KAu11Ga20 (space group P-3m1) was studied in r2SCAN+rVV10, where its bulk modulus equals 73 GPa.
Within DFT-r2SCAN, LaRhAs (space group I41md) is found to have a bulk modulus of 113 GPa.
Within DFT-r2SCAN, NbMnFeCo (space group F-43m) is found to have a bulk modulus of 191 GPa.
HfZr2GeO8 (space group I-42m) was studied in DFT-r2SCAN, where its bulk modulus equals 224 GPa.